Simulation summary

Crystal, Case, Method, Remark, Result
substitutional O impurity (As or P site) at the In0.5Ga0.5P/GaAs(001) interface, 1.56×10¹⁴ per cm², DFT-HSE06, -, energy for As-site substitution in the GaAs interior with respect to the main interfacial site 0.50 eV; relative energy (P site in the 2nd atomic layer of In0.5Ga0.5P vs. main interface site) 0.00 eV; energy for P-site substitution in the In0.5Ga0.5P interior with respect to the main interfacial site 0.02 eV
NbGa3 (101) (I4/mmm) on top of GeSe (100) (Pnma), -, r2SCAN+rVV10, this method failed a lab check: work of separation, work per unit area to separate the interface into two free surfaces 1.46 J/m2